With r2SCAN, we obtain for rhombohedral VTc₆C in R-3 a formation energy of 0.00 eV per atom. With AMSET (on HSE06's bands), we obtain for RbNbS2 in P63/mmc (wavelength: 850, thickness: 1500, diameter: 20, bias: 2, gap: HSE06, bands: hse06) a mobility of electrons in the photodiode of 70.3 cm²/(V s) and a mobility of holes in the photodiode of 148.9 cm²/(V s).